HSE06+D3 run on ordered MgSe0.5S0.5 (R3m, rhombohedral) finished: magnetic moment = 0.00 Bohr magnetons per atom
r²SCAN run on SrAlGe (P-6m2, hexagonal) finished: magnetic moment = 0.00 Bohr magnetons per atom
r2SCAN+rVV10 run on CrSiS3 (R-3, rhombohedral) finished: magnetic moment = 0.00 Bohr magnetons per atom
r2SCAN+rVV10 run on Ti2VMo2 (R-3m, rhombohedral) (remark: the magnetic order is undecided) finished: magnetic moment = 0.12 Bohr magnetons per atom
r²SCAN run on LiPd6In8 (R-3, rhombohedral) finished: magnetic moment = 0.00 Bohr magnetons per atom
r²SCAN run on CaV2O5 (Pmmn, orthorhombic) finished: magnetic moment = 0.00 Bohr magnetons per atom
r2SCAN+U run on kosmochlor (NaCrSi2O6) (remark: the magnetic order is undecided) finished: magnetic moment = 0.30 Bohr magnetons per atom
r2SCAN+rVV10 run on Li2Sr2Ge3 (Cmcm, orthorhombic) finished: magnetic moment = 0.00 Bohr magnetons per atom
r²SCAN run on Li2BaPb3 (P6/mmm, hexagonal) finished: magnetic moment = 0.00 Bohr magnetons per atom
r²SCAN run on WAl4 (Cmmm, orthorhombic) (remark: the magnetic order is undecided) finished: magnetic moment = 0.15 Bohr magnetons per atom
r²SCAN run on MgB7 (Imma, orthorhombic) finished: magnetic moment = 0.00 Bohr magnetons per atom
r2SCAN+rVV10 run on SrGeSe2 (Pmc21, orthorhombic) finished: magnetic moment = 0.00 Bohr magnetons per atom
HSEsol run on ScInS3 (I41/amd, tetragonal) finished: magnetic moment = 0.00 Bohr magnetons per atom
r²SCAN run on Pd5Al2 (Cccm, orthorhombic) finished: magnetic moment = 0.00 Bohr magnetons per atom
HSE run on Ag2CdSiS4 (I-42m, tetragonal) finished: magnetic moment = 0.00 Bohr magnetons per atom
r2SCAN+rVV10 run on Fe2Zn3 (I4/mmm, tetragonal) finished: magnetic moment = 1.02 Bohr magnetons per atom